## adsorbate-free InP(110), reaction Al(CH3)3(g) → Al(CH3)2* + CH3* (dissociative adsorption; Al(CH3)2 goes to the P atom and CH3 to the In atom) at two top atoms that face each other across a trough (bare In and bare P), simulation cell of area 1.47 nm²
r2SCAN+rVV10 results
remark: its k-points omit Γ, so the gap may be too wide
highest occupied level of the slab relative to the vacuum level before the reaction: -5.61 eV
vacuum-referenced LUMO level of the slab prior to the reaction: -3.66 eV

## H-covered 4H-SiC(0001), reaction Cl(g) + H* → HCl(g) (abstraction by a radical) at a surface Si atom, 0.98 nm² cell
r2SCAN+rVV10 results
remark: its k-points omit Γ, so the gap may be too wide
highest occupied level of the slab relative to the vacuum level before the reaction: -6.17 eV
vacuum-referenced LUMO level of the slab prior to the reaction: -3.02 eV
vacuum-referenced highest occupied level of the reacted slab once any volatile product has desorbed: -5.33 eV
energy of the slab's lowest unoccupied state relative to the vacuum level after reaction and removal of any gas-phase product: -3.58 eV

## bare Ge(111), with adatoms and rest atoms (2×2), etch step CF3I(g) → CF3 (on 1 Ge) + I (on 1 Ge) (CF3I breaking its C-I bond), in-plane cell area of 1.66 nm²
r2SCAN+rVV10 results
remark: its k-points omit Γ, so the gap may be too wide
highest occupied level of the slab relative to the vacuum level before reaction: -4.79 eV
E_LUMO − E_vac of the slab before reaction: -4.20 eV

## β-Si3N4(0001) with a mixed termination of 6.0 OH nm⁻² and 6.0 NH nm⁻², etch step (*N)2Si(OH)2 + H2O(g) + H2O(g) → (*N)Si(OH)3 + *NH + H2O(g) (H2O breaking the Si-N back bond, with a second H2O as the proton's relay; once the site has reacted with 1 H2O; the site also has a dative bond to *NH2), in-plane cell area of 1.50 nm²
r2SCAN+rVV10 results
remark: includes the relief of any strain from the step before; one edge is a state of the slab's back; the surface is metastable, as it has a lower form
vacuum-referenced energy of the slab's highest occupied state after reaction and desorption of any volatile product: -6.39 eV
slab LUMO energy vs. vacuum after reaction, with any gas-phase product removed: -1.79 eV

## α-cristobalite SiO2(101) slab with 4.9 single Si–OH groups per square nanometer of surface, reaction O-Zr(NMe2)(OH)2* + H2O → O-Zr(OH)3* + HNMe2 (co-reactant's ligand exchange; following O-H* + Zr(NMe2)4 → O-Zr(NMe2)3* + HNMe2 and then O-Zr(NMe2)3* + H2O → O-Zr(NMe2)2(OH)* + HNMe2 and then O-Zr(NMe2)2(OH)* + H2O → O-Zr(NMe2)(OH)2* + HNMe2; the grafted Zr is bonded to one O and one OH of the surface), simulation cell of area 1.63 nm²
r2SCAN+rVV10 results
vacuum-referenced highest occupied level of the reacted slab once any volatile product has desorbed: -7.68 eV
energy of the slab's lowest unoccupied state relative to the vacuum level after reaction and removal of any gas-phase product: -1.28 eV
outward dipole moment change Δμ per cell after the reaction step, relative to the surface before it, excluding any gas-phase product: -0.08 e Å

## clean AlAs(001)-c(4×4)β, reaction P2(g) → P2* (adsorption of a growth species), 1.28 nm² cell
r2SCAN+rVV10 results
remark: a bond of the slab itself opens; its k-points omit Γ, so the gap may be too wide
HOMO energy of the slab before adsorption vs. vacuum: -5.33 eV
LUS of the slab before adsorption vs. E_vac: -4.15 eV
highest occupied level of the slab with the molecule adsorbed, relative to vacuum: -5.41 eV
vacuum-aligned LUMO of the slab after adsorption: -4.25 eV

## AlN(10-10), with one F on each top Al and one H on each top N, etch step *Al + *NH + HF(g) + HF(g) → *Al-F + *NH-H + HF(g) (HF splitting its H-F bond over Al and NH, with a second HF as the proton's relay), 0.93 nm² cell
r2SCAN+rVV10 results
highest occupied level of the slab relative to the vacuum level before reaction: -8.55 eV
E_LUMO − E_vac of the slab before reaction: -3.28 eV

## (001)-oriented silicon strained −1.5% in plane, with its 2×1 surface capped by hydrogen, neutral In atom on Si's site, simulation cell of area 2.29 nm²
r2SCAN+rVV10 results
remark: its k-points omit Γ, so the gap may be too wide
highest occupied level of the slab (with In in the top atomic layer, without that site's H, relative to vacuum): -4.86 eV
lowest unoccupied level of the slab (with In in the top atomic layer, without that site's H, relative to vacuum): -3.65 eV